First-principles data

gaseous Rh(Me-amd)(C2H4)2, name: (N,N'-dimethylacetamidinato)bis(ethylene)rhodium | ωB97M-V//ωB97X-D3(BJ) (remark: not checked against measurements) | ionisation energy (vertical): 7.09 eV | adiabatic ionisation potential (AIP): 6.62 eV | AEA: 0.18 eV | E(neutral) − E(anion) at the anion's equilibrium geometry: 2.23 eV
strained Si₀.₇₅Ge₀.₂₅(001)-(2×1):H, lattice-matched in plane to Si (−1.0%), with the reaction site excluded from the H coverage, reaction SiHCl3(g) → SiHCl2* + Cl* (dissociative adsorption) at the two atoms of one dimer (bare Si and bare Si), periodic surface cell, 2.36 nm² | r2SCAN+rVV10 (remark: not checked against measurements; one random arrangement of the alloy) | adsorption energy before reaction, E(adsorbed) − E(separated): -0.34 eV | energy of reaction, from isolated reactants to product: -2.39 eV
O* on a-InGaZnO₄, OH density 6.9 nm⁻², coverage of 0.86 nm⁻² | r2SCAN+rVV10 (remark: one small patch, and a learned potential made the glass; the surface is metastable, as it has a lower form; a bond of the surface opens) | energy cost of deforming the surface to its adsorbed geometry: 1.44 eV | interaction energy of the deformed adsorbate and surface: -3.72 eV | ΔE_c,nl on adsorption (nonlocal dispersion term): -0.09 eV | ZPE change on adsorption: 0.09 eV | highest harmonic vibrational frequency of the adsorbate: 864 cm-1
Te + Tl system (two neutral atoms in free space), lowest state identified, spin-unrestricted SCF | scalar-relativistic r2SCAN | spin-squared expectation value ⟨S²⟩ at 1.5 Å: 0.75 | spin-squared expectation value ⟨S²⟩ at 1.6 Å: 0.76 | spin-squared expectation value ⟨S²⟩ at 1.8 Å: 0.76 | spin-squared expectation value ⟨S²⟩ at 2 Å: 0.76 | spin-squared expectation value ⟨S²⟩ at 2.2 Å: 0.76 | spin-squared expectation value ⟨S²⟩ at 2.4 Å: 0.76
an adlayer of atomic Cl on Mo/Si-terminated tetragonal MoSi2(110), 1.25 nm² cell | rev-vdW-DF2 (remark: not checked against measurements; at best metastable in rev-vdW-DF2) | average formation energy per adsorbate at a coverage of 12.8 nm⁻², relative to gas-phase Cl₂: -1.30 eV
bare m-HfO₂(001) + 5.7 HBr(ads)/nm² in a rearranged geometry, 1.05 nm^2 surface supercell | r2SCAN+rVV10 (remark: a rebuilt layer, which a real surface needn't reach) | mean QTAIM (Bader) atomic charge of added H bonded to 1 O: 0.62 e | average H–O bond length of added H bonded to 1 O: 0.970 angstrom
rock-salt YS (Fm-3m) | r2SCAN with spin–orbit coupling (remark: not checked against measurements) | areal ballistic conductance for transport normal to the (001) plane: 0.701 ×10¹⁵ S/m² | areal ballistic conductance for transport normal to the (110) plane: 0.759 ×10¹⁵ S/m² | areal ballistic conductance for transport normal to the (111) plane: 0.780 ×10¹⁵ S/m² | ⟨G/A⟩ in the ballistic limit, averaged over all plane normals: 0.749 ×10¹⁵ S/m²
β-Ga₂O₃ (C2/m), K interstitial, μ_i = μ_i(pure element) for every species | rev-vdW-DF2 with HSE06 band edges (remark: a lower state may be missing; not checked against measurements) | defect formation energy at mid-gap: 2.89 eV | lowest-formation-energy charge state at midgap: 1 e
amorphous SiO2, reaction Si-O + H2 → Si-H + H-O of one molecule with one Si-O bond, at one 1.64 Å bond picked for a low product, with the attacked Si bonded to 4 O, and the leaving O to 2 Si at an angle of 157° to the bond | rev-vdW-DF2 on r2SCAN+rVV10 geometries (remark: the same calculation in r2SCAN+rVV10 missed its lab check on reaction energies; a learned potential made the glass) | E(product) − E(empty glass) − E(free molecule): 0.29 eV
an O vacancy in amorphous Ga-Zn oxide (Ga:Zn = 1:1) | DD-PBE0 + transition-state theory with r2SCAN prefactors (remark: a learned potential made the glass; not checked against measurements) | std. dev. over samples of the defect's diffusion activation energy, q = +2, 100–400 °C: 0.25 eV
substitutional Ag on the W site in amorphous WSi₂, average over sites | RPBE on r2SCAN geometries (remark: not checked against measurements; a learned potential made the glass; other atoms move most in some hops; some hops end in hardly any well; sites were chosen for an easy hop of the host's atom) | migration energy for exchange with a neighbouring W vacancy: 0.66 eV
ZrO₂ (Pca2₁), vanadium replacing Zr | DD-RSH-CAM (remark: this method missed its lab check) | most positive stable charge state: 1 e
fluorinated α-Al₂O₃(0001) with 15.3 F/nm², reaction Al* + 3 F* → Al vacancy + AlF3(g) at a top Al atom (originally bonded to 3 O and 3 F), 1.37 nm^2 surface supercell | ωB97M-V//r2SCAN+rVV10 (remark: not checked against measurements) | etch product desorption energy: 4.67 eV
the aqueous equilibrium [WO(C2O4)(OH)2(H2O)] + C2H2O4 ⇌ [WO2(C2HO4)(C2H2O4)(OH)(H2O)], ligand, in any protonation state: oxalate | PBE0-D3(BJ)/SMD//B3LYP-D4 with no outer waters (remark: not checked against measurements, and ωB97M-V/SMD's mean absolute error on binding constants is 8.1 log units) | log10(K_eq) at T = 25 °C: -6.9
reaction CHCHCHCCHC* + O* → CCHCHCCHC* + OH* on the Rh(111) surface | rev-vdW-DF2 (remark: not checked against measurements) | reaction energy E_rxn, non-interacting separate adsorbates: 0.02 eV
non-crystalline In-Ga oxide of metal composition In:Ga = 3:1, O atom (neighbours Ga at 1.92 Å (which has 4 O), In at 2.07 Å (5 O), In at 2.24 Å (6 O)), pristine, quenched model 3, 1 eV broadening, energies calibrated against the measured ZnO peak | r2SCAN with half a core hole (remark: such values missed their lab check; a learned potential made the glass) | onset energy of the oxygen K-edge NEXAFS spectrum at the 0.25 Mb level: 531.49 eV | center of gravity of the O K-edge absorption from 528 to 548 eV: 538.10 eV | position of the 1st of 3 absorption peaks at the O K edge: 533.3 eV | O K-edge photoabsorption peak location (no. 2 of 3): 535.4 eV | E_peak (O K-edge absorption, peak 3 of 3): 537.7 eV
O vacancy near an interface of the HfO₂/SiO₂/Si(001) stack, 2.6 Å into the amorphous SiO2 from interface 1, the upper (001) face of Si against SiO2, total charge 0, reaction: among the atoms of Si-Si + HF, a step that breaks F-H and forms Hf-O, O-Hf, Si-H and Si-F | RPBE (remark: one path at one site in one model; not checked against measurements) | energy of the reaction-path end point relative to the neutral site and HF at infinite separation: -2.58 eV
β-Si3N4(0001) with 6.0 OH and 6.0 NH per nm², carrying the product of O-H* + MoO2(acac)2 → O-MoO2(acac)* + Hacac, H2 adsorbed, 1.50 nm² cell | r2SCAN+rVV10 (remark: the slab has a lower form) | difference in cell dipole moment, after minus before adsorption (positive if its positive end points outward): 0.08 e Å | ΔE_ZPE of adsorption: 0.04 eV | entropy of adsorption in the harmonic approximation at 250 °C and 1 bar: -61 J/(mol K)
gas-phase dissociation Si(SiMe3)F2⁻ → Si(SiMe3)F + F⁻ | ωB97M-V//ωB97X-D3(BJ) (remark: not checked against measurements) | energy change on dissociation at 0 K: 3.77 eV
the gas-phase dissociative ionization e⁻ + CHF2CN → CHFCN⁺ + F + 2 e⁻, parent molecule: difluoroacetonitrile | CCSD(T)//ωB97X-D3(BJ) | minimum energy thermochemically required for the reaction at 0 K: 14.39 eV
amorphous In-Ga-Zn oxide (In:Ga:Zn = 4:2:3), O atom (bonded to 2 In and 1 Zn; 3.88 Å from the defect) at interstitial H (charge +1; as a hydroxyl; nearest metals Zn at 2.3 Å, Zn at 2.4 Å, In at 2.7 Å, In at 2.8 Å and Ga at 2.9 Å) | r²SCAN (remark: such values missed their lab check; a learned potential made the glass; the structure isn't a minimum in HSE06; includes a lasting rearrangement of the glass) | nuclear quadrupole coupling constant C_Q of ¹⁷O: 5.87 MHz | asymmetry parameter η of the electric field gradient tensor: 0.41
amorphous In-Ga-Zn oxide (In:Ga:Zn = 2:1:1), O atom (of a hydroxyl; neighbours In at 2.17 Å (which has 6 O), In at 2.25 Å (6 O), In at 2.29 Å (6 O); H at 0.967 Å; 0.97 Å from the defect) at interstitial H (charge +1; as a hydroxyl; nearest metals In at 2.7 Å, In at 2.7 Å, In at 2.8 Å, In at 3.2 Å and Ga at 3.4 Å), 1 eV broadening, energy scale calibrated to ZnO's measured peak | r2SCAN with a full core hole (remark: not checked against measurements; a learned potential made the glass) | X-ray absorption cross-section σ at O K-edge peak 1 of 2: 1.42 Mb | O K-edge absorption cross section at the 2nd of 2 peaks: 0.92 Mb
CoSi₂ (Fm3̄m), free-standing [110] nanowire (d = 1.32 nm), 41 atoms per unit cell, composition Co₁₄Si₂₇, T = 300 K, transport along the wire axis | r²SCAN (remark: not checked against measurements; magnetic here, unlike the bulk, perhaps spuriously; functionals differ widely on its moments; its moments gain little, and may vanish with more k-points; another spin state competes) | ballistic conductance: 10.0 G₀ | G_ballistic/A: 0.568 ×10¹⁵ S/m² | per-area ballistic conductance ratio (G/A)/(G/A)_bulk: 0.711 | relative conductivity σ/σ_bulk (constant-τ approximation, same τ for both): 0.389 | max(G_up, G_down)/G_total in the ballistic limit: 52 %
breaking of the Si-Ge bond in a cluster model of SiGe, Si(GeH₃)(OH)₂-GeH₃, on reaction with HF₂⁻ in the aqueous phase, no further explicit waters, etchant at 1 mol/L, associative path | ωB97M-V/C-PCM//B3LYP-D4 (remark: this method missed its lab check; with so few waters the separated reactants lie too high, so the etchant seems too reactive) | reactant-complex free energy at 25 °C, referenced to the free reactants: -4.4 kJ mol⁻¹ | relative Gibbs energy of TS1 (Si-F formation, 25 °C, separated reactants taken as zero): 32.4 kJ mol⁻¹ | ΔG for forming the first intermediate, an adduct, from the separate reactants at 25 °C: 7.9 kJ mol⁻¹ | ΔG_TS2 relative to the free reactants (Si-Ge breaking, T = 25 °C): 10.4 kJ mol⁻¹ | Gibbs energy of the 2nd intermediate with respect to the infinitely separated reactants at 25 °C (bond ruptured, new group attached to the centre): 0.0 kJ mol⁻¹ | free energy at 25 °C of the third activated complex (2 hydrogen transfers) with the separated reactants taken as zero: -1.2 kJ mol⁻¹